Compound; Symmetry; Case; Theory; Surface formation energy [J/m2]
In5F12 (110) surface; Im-3; -; r²SCAN+rVV10; 0.23
AlMn4Si3 (10-14) surface; R3; -; r²SCAN; 1.90
Sb4AsTe4; P-3m1; (01-12) surface; r²SCAN+rVV10; 0.38
V3Bi2Cs3O12 (010) surface; C2/c; -; r²SCAN; 0.30